First-principles data

Formula; Symmetry; System; measured; Theory; Remark; Result
MgZn2O3; P3m1, No. 156; Ag-on-Zn substitution (site 4 of 4), substitution level 1/16; -; DFT-r2SCAN; -; "lattice parameter along the a axis 3.256 Å; lattice parameter c 15.62 Å; average of the 4 shortest interatomic distances from the doping site 2.197 Å; ΔV/V (per-atom volumes) 1.209 %"
(10-11)-oriented Nb3W4 surface; R-3m, No. 166; 7.7 Å thin film; -; PET-MAD-S 1.6 (machine-learned potential); -; specific surface energy 3.5 J/m²
(1 1 0)-oriented Ti3VFe4 surface; P4/mmm, No. 123; 4.1 Å thin film; -; PBEsol+DMFT; -; "maximum dynamically screened moment of a d shell in the paramagnetic state 0.332 μ_B; largest instantaneous d-shell magnetic moment 1.879 μ_B; quasiparticle mass enhancement 1.330"
TiCu7Al5; C2, No. 5; -; -; MGGAC; -; near-Fermi-level density of states (DOS, window half-width ≈ 0.4 eV) 0.331 states/eV per atom
In3AlSb4; P3m1; (11-20) surface, 4.5 Å film; -; DFT-HSE06; -; VBM depth below vacuum 5.5 eV
IrRh2; I41/amd, No. 141; -; -; PET-MAD-S 1.6 (machine-learned potential); -; formation enthalpy 0.0 eV per atom
TiTaSn4; I4/mcm, No. 140; Bi-on-Ta substitution, substitution level 1/4; -; r2SCAN+SOC; -; near-Fermi-level density of states (DOS, window half-width ≈ 0.4 eV) 0.582 states/eV per atom
Ca4AuAg2; R-3m, No. 166; -; -; DFT-PBEsol; -; near-Fermi-level density of states (DOS, window half-width ≈ 0.4 eV) 0.677 states/eV per atom
Mg6ZnGa; Fmmm, No. 69; Au-on-Mg substitution (next to 2 Ga, 8 Mg and 2 Zn), substitution level 1/24; -; r2SCAN+SOC; -; near-Fermi-level density of states (DOS, window half-width ≈ 0.4 eV) 0.364 states/eV per atom
(1 1 0)-oriented CaAg2In surface; Fm-3m, No. 225; 4.9 Å thin film; -; DFT-HSE06; doubtful; work function 3.1 eV
BiSF; P3m1, No. 156; two-dimensional structure, 1 layer thick; -; rev-vdW-DF2; -; energy of cleavage 0.3 J/m²
CrFe2Al; P4/mmm, No. 123; -; CrFe2Al (L2_1, Fm-3m): saturation moment per atom = 0.417 μB; DFT-PBEsol; -; net magnetization 0.0 Bohr magnetons per atom
TaTe4Cl; C2/c, No. 15; -; -; PET-OMAD-S+D3(BJ) (machine-learned potential); -; bulk modulus B0 39 GPa
TaMo2N3; P-31m, No. 162; neutral N vacancy, 36-atom supercell; -; DFT-PBEsol; doubtful: the average over energy may be far from the value at the Fermi level itself, and can even change the other way; near-Fermi-level density of states (DOS, window half-width ≈ 0.4 eV) 0.403 states/eV per atom
Nb3W2Mo4; P-3m1, No. 164; -; -; DFT-r2SCAN; -; near-Fermi-level density of states (DOS, window half-width ≈ 0.4 eV) 0.499 states/eV per atom
Au2AgSn; P4/mmm, No. 123; Pd-on-Ag substitution, substitution level 1/8; -; DFT-r2SCAN; -; "lattice parameter along the a axis 3.648 Å; lattice parameter c 5.763 Å; average of the 10 shortest interatomic distances from the doping site 2.898 Å; ΔV/V (per-atom volumes) -0.615 %"